DFT results

| Compound | Space group | Theory | D(E) averaged from about 0.4 eV below to about 0.4 eV above E$_{F}$ [states/eV per atom] |
|---|---|---|---|
| Al1 Bi1 Te2 | C2/c, no. 15 | SCAN+rVV10 | 0.341 |
| Y2SbTe | C2/m | HISS | 0.344 |
| YZrP | Fmmm | AM05 | 0.804 |
| N1 Nb1 Ti1 | P4/nmm, no. 129 | BEEF-vdW | 0.598 |